PBE0@PBE predicts that ordered Sn0.5Si0.5O2 in No. 65 (under biaxial strain of +0.75% in the (010) plane) has a calculated minimum direct band gap of 4.555 eV.